DFT results

rev-vdW-DF2//r²SCAN+rVV10 run on AlMe2(OiPr) adsorbed on fluorinated α-Al2O3(0001), with 15.3 bridging F per nm², coverage 0.73 per nm², intact (remark: not checked against measurements; counts from the monomer, though the vapour can be largely dimers) finished: adsorbate binding energy Eb (more negative = stronger binding) = -0.42 eV